Simulation summary

crystal & space group & system & theory & magnetic moment [μB/atom] \\
\hline
zirconium cobalt hydride & Cmcm & +3.38% shear deformation between [001] and [010] & GGA-PBE & 0.1 \\